First-principles data

EuGaGe (europium gallium germanide) [P63/mmc] | r²SCAN | electron occupation of the 4p subshell per gallium atom 2.0 | band center ε_4p − EF of occupied Ga states -3.36 eV | electron occupation of the 4s subshell per germanium atom 1.2 | band center ε_4s − EF of occupied Ge states -8.97 eV | electron occupation of the 4p subshell per germanium atom 2.8 | band center ε_4p − EF of occupied Ge states -2.98 eV